Sn$_{2}$Pb$_{3}$Si$_{3}$ (space group R3m); DFT-PBEsol; density of states within about 0.2 eV of the Fermi level: 0.125 states/eV per atom
TiSSe, 2D sheet; DFT-PBEsol; density of states within about 0.2 eV of the Fermi level: 0.211 states/eV per atom
Ta2Se3 (space group P21/m); DFT-r2SCAN; density of states within about 0.2 eV of the Fermi level: 0.397 states/eV per atom
Al$_{2}$RuFeO$_{6}$ (space group C2/m); DFT-r2SCAN; density of states within about 0.2 eV of the Fermi level: 0.459 states/eV per atom; spin polarisation near the Fermi level: -1.64 %; largest spin moment on one atom: 3.576 μB